Simulation summary

formula & space group & case & functional & remark & result \\
\hline
CaGaSn & P6₃/mmc & 1 GPa & r2SCAN & doubtful & DOS within ~0.4 eV of EF 0.143 states/eV per atom \\
H8TiN2F6 & P-3m1 & - & DD-PBE0 & - & theoretical lowest direct band-gap energy E_dir 10.04 eV \\
RbSe₄TlY₂ & P6̄m2 & - & HSE06 & - & average volume per atom 30 Å^3/atom \\
Ag₂CuSn₂ & I4/mmm & - & PBEsol & - & average volume per atom 19 Å^3/atom \\
AsBr₂F & Cm & keeping the AsFCl₂ lattice & rev-vdW-DF2 & - & mean NN distance 2.116 Å; avg. 1NN shell distance (Br site) 2.416 Å \\
S₃Sb & P1̄ & keeping the VS₃ lattice & HSE06+D3(BJ) & - & DOS within ~0.4 eV of EF 0.233 states/eV per atom \\
BBaS₄Y & C2/m & keeping the BaBiBS₄ lattice & HSE06 & - & theoretical band gap 2.8 eV \\
Au₂Pb₃ & P6₃/mmc & (0001) in-plane biaxial strain of +1% & vdW-DF & - & average volume per atom 30 Å^3/atom \\
tin monoxide & Pmn2₁ & +1.8% shear deformation between [001] and [010] & rev-vdW-DF2 & - & hole effective mass (harmonic mean over directions) 0.883 m0; energy difference ΔE with respect to the unstrained lattice 0.249 meV per atom; σ_shear 0.235 GPa \\
CdS₃SeZn₃ & Amm2 & - & r2SCAN & - & average electron effective mass 0.17 m0 \\
Mg2SnSiN4 & I-42m & +1% uniaxial strain along [001], other dimensions held & PBEsol & - & energy at which optical absorption first reaches 10 per micrometre 3.308 eV; reflectivity at 589 nm 19.88 %; refractive index at 589 nm 2.602; k (589 nm) 0.125; refractive index at 193 nm 2.486; k (193 nm) 1.219 \\
Na2Ta2Se3S & P3m1 & -1% biaxial strain in the (0001) plane & HSE06 & - & theoretical lowest direct band-gap energy E_dir 1.687 eV; energy difference ΔE with respect to the unstrained lattice 2.446 meV per atom; direction-averaged in-plane stress σip (positive for tension) -1.925 GPa \\
ScCa2TaO6 & Fm-3m & - & r2SCAN & doubtful & hole effective mass (harmonic mean over directions) 1.283 m0 \\
Sr2MgH6 & P-3m1 & +1% uniaxial strain along [11-20] & PBEsol & - & hole effective mass (harmonic mean over directions) 0.456 m0; energy difference ΔE with respect to the unstrained lattice 0.282 meV per atom; uniaxial stress (tension positive) 0.895 GPa \\
Co₇Rh₂Ru₃ & P3m1 & - & r2SCAN & - & formation energy per atom 0.1 eV/atom \\
Cr₂Ga₂S₅Se & Cm & AFM, alternating (001) planes & HSE06 & - & theoretical lowest direct band-gap energy E_dir 2.408 eV; maximum spin magnetic moment on a single atom 3.084 μB \\